First-principles data

When a Ge dangling bond (backed by three Ge) near the interface of SiO2 on Ge(001) (1.0 Å into the Ge from interface 2) is calculated with DFT-r2SCAN (remark: one site in one model; shallow levels aren't counted), the stable charge across the gap of Ge is -1 e.

We ran DFT-HSE06 on a near-interface Si vacancy at pseudomorphic Ge on Si(001) (depth 4.8 Å in Si (interface 1), site coordinated by 4 Si) (remark: one site in one model; shallow levels aren't counted) and found that its stable charge across the gap of Ge is -2 e.

When an ordinary germanium-germanium bond near the boundary between nitridated GeO2 and the Ge(001) surface (1.1 Å deep in Ge, measured from interface 2) is calculated with DFT-r2SCAN (remark: one site in one model; shallow levels aren't counted), the stable charge across the gap of Ge is 0.00 e.

We ran HISS on a Ge dangling bond with two Ge back bonds and one O back bond near the Ge(001)/Al2O3 interface after Cl addition (0.2 Å deep in Ge, interface 2, bottom Ge(001)/Al2O3 interface) (remark: one site in one model; shallow levels aren't counted; a lower structure may be missing) and found that its stable charge across the gap of Ge is 0.00 e.